First-principles data

- lanthanum hexaboride (No. 221), pressurized to 5 GPa: DFT (PBEsol) lowest optical phonon at the zone centre (negative if imaginary) 197.2 cm⁻¹